First-principles data

Formula	Space group	Functional	Bulk modulus [GPa]
Ti4TaAl3	P4/mmm	r2SCAN	125